First-principles data

## H-Ge(100) surface (2×1, 1 H on each dimer atom), etch step (*Ge)Ge(OH)3 + H2O(g) → *GeH + Ge(OH)4(g) (H2O breaking the last Ge-Ge back bond; once the site has reacted with 2 H2O), computational cell spanning 1.28 nm² in the surface plane
RPBE//r²SCAN+rVV10 results
remark: r2SCAN+rVV10 missed its lab check on barriers; may include the relief of strain in an etched pit
backward barrier from the surface-bound products: 1.50 eV

## the gas-phase protolysis Hf(OH)3Cl + H2O → Hf(OH)4 + HCl
transition-state theory with Eckart tunneling on PBE0-D3(BJ)//ωB97X-D3(BJ) results
remark: the same calculation in ωB97M-V missed its lab check on rates
log10(k∞/cm³ molecule⁻¹ s⁻¹) at 100 °C: -16.3
log10(k∞/cm³ molecule⁻¹ s⁻¹) at 200 °C: -15.6
log10(k∞/cm³ molecule⁻¹ s⁻¹) at 300 °C: -15.2
log10(k∞/cm³ molecule⁻¹ s⁻¹) at 400 °C: -14.8